First-principles data

According to DFT-r2SCAN, an In2Pd3As(010) slab in Cmc21, #36 (d_slab = 10.2 Å) has a work function Φ of 4.46 eV.

According to HISS, the (11-20) surface of InAu2Sb in R-3m (8.3 Å film) has a work function Φ of 4.66 eV.